Task: estimate the r²SCAN result for In4AsPBi2 (space group I-4, #82) (+1.5% biaxial strain in the (001) plane, other dimensions held).
Answer: lowest optical phonon at the zone centre (negative if imaginary) 37.34 cm⁻¹

Task: estimate the PET-MAD-S 1.6 (machine-learned potential) result for the Ca-Pd-Au-Ag compound CaPdAuAg (space group I-4m2, #119).
Answer: lowest optical phonon at the zone centre (negative if imaginary) 90.38 cm⁻¹

Task: estimate the PBEsol result for hexagonal Mn3Ge (space group P63/mmc) (-2.25% uniaxial strain along [0001]).
Answer: lowest optical phonon at the zone centre (negative if imaginary) 127.5 cm⁻¹

Q: What does r²SCAN give for stannite Ag2ZnSiSe4 (space group I-42m)?
A: The lowest optical phonon at the zone centre (negative if imaginary) is 38.72 cm⁻¹.

Task: estimate the PET-OMAD-S (machine-learned potential) result for zirconium boride (Zr3B4) (space group Immm, #71).
Answer: lowest optical phonon at the zone centre (negative if imaginary) 175.3 cm⁻¹

Task: estimate the LDA result for the Ti-Ru-Co-Ga compound TiRuCoGa (space group F-43m, #216).
Answer: lowest optical phonon at the zone centre (negative if imaginary) 230.5 cm⁻¹

Task: estimate the PET-OMat-S (machine-learned potential) result for the Nb-W-Ir compound NbW2Ir3 (space group P4/mmm, #123).
Answer: lowest optical phonon at the zone centre (negative if imaginary) 72.34 cm⁻¹

Task: estimate the MACE-MPA-0 (machine-learned potential) result for Ga5N4Sb (space group I-4m2, #119) (remark: doubtful: it relaxed to a cell whose proportions differ from the given one's by over 8%).
Answer: lowest optical phonon at the zone centre (negative if imaginary) 39.94 cm⁻¹

Task: estimate the r²SCAN+D3(BJ) result for Zr2GeAsTe2 (space group P-4m2, #115).
Answer: lowest optical phonon at the zone centre (negative if imaginary) 95.65 cm⁻¹

Q: What does PBEsol give for MgZn2Te3 (space group Cmc21)?
A: The lowest optical phonon at the zone centre (negative if imaginary) is 38.10 cm⁻¹, the mean electronic relative permittivity is 7.546 and the long-wavelength refractive index (mean over directions) is 2.747.

Task: estimate the SevenNet-l3i5 (machine-learned potential) result for the Hf-Zr compound HfZr2 (space group P6/mmm, #191).
Answer: lowest optical phonon at the zone centre (negative if imaginary) 40.57 cm⁻¹

Task: estimate the PBEsol result for SrRuO3 (space group I4/mcm) (+1% biaxial strain in the (110) plane, other dimensions held).
Answer: lowest optical phonon at the zone centre (negative if imaginary) -81.86 cm⁻¹

Task: estimate the r²SCAN result for CrMoSi4C6 (space group P3m1).
Answer: lowest optical phonon at the zone centre (negative if imaginary) 86.18 cm⁻¹

Q: What does r²SCAN give for beta-MoGe2 (+3% shear strain between [001] and [100])?
A: The lowest optical phonon at the zone centre (negative if imaginary) is 181.4 cm⁻¹.

Task: estimate the MACE-MPA-0 (machine-learned potential) result for In3AlN3As (space group Cm, #8) (on the lattice of Ga3AlN3As).
Answer: lowest optical phonon at the zone centre (negative if imaginary) 17.88 cm⁻¹

Q: What does MACE-MPA-0 (machine-learned potential) give for CdLuAlSe3Te (space group P1, #1)?
A: The lowest optical phonon at the zone centre (negative if imaginary) is 41.54 cm⁻¹.

Q: What does HSE06 give for TlNbO4 (space group P2/c)?
A: The lowest optical phonon at the zone centre (negative if imaginary) is 84.98 cm⁻¹.

Task: estimate the PET-OMat-S (machine-learned potential) result for the Ti-Ta-W-Al compound TiTaWAl (space group P4mm, #99).
Answer: lowest optical phonon at the zone centre (negative if imaginary) 134.9 cm⁻¹

Q: What does MACE-MPA-0 (machine-learned potential) give for the Hf-Ni compound HfNi5 (space group Cmmm, #65)?
A: The lowest optical phonon at the zone centre (negative if imaginary) is 113.5 cm⁻¹.

Q: What does PBEsol give for Sc2TeS (space group R3m, #160) (+2% biaxial strain in the (11-20) plane)?
A: The lowest optical phonon at the zone centre (negative if imaginary) is 136.1 cm⁻¹.

Q: What does HSE12 give for the Mn-Co-Al compound MnCoAl (space group P4/nmm, #129) (remark: doubtful: it relaxed to a cell whose proportions differ from the given one's by over 8%)?
A: The lowest optical phonon at the zone centre (negative if imaginary) is 108.2 cm⁻¹.

Q: What does PET-OMat-S (machine-learned potential) give for rubidium lutetium bismuth sulfide (Rb2LuBiS4) (space group P2/m, #10) (at 4 GPa)?
A: The lowest optical phonon at the zone centre (negative if imaginary) is 55.52 cm⁻¹.

Q: What does r²SCAN+D3(BJ) give for GeSbTe3 (space group R-3, #148)?
A: The lowest optical phonon at the zone centre (negative if imaginary) is 39.23 cm⁻¹.

Task: estimate the HSE06 result for barium aluminum niobium oxide (Ba2AlNbO6) (space group Fm-3m, #225).
Answer: lowest optical phonon at the zone centre (negative if imaginary) 138.0 cm⁻¹